Compound, System, Functional, Remark, Quadrupole coupling C_Q of ¹¹⁵In [MHz], Field-gradient asymmetry η
underdense amorphous InGaZnO4 of density 5.53 g/cm³, "In atom (bonded to 6 O at 2.08 to 2.45 Å), defect-free, quenched sample 2", r2SCAN meta-GGA, "such values missed their lab check, which had only other elements; a learned potential made the glass", 248, 0.79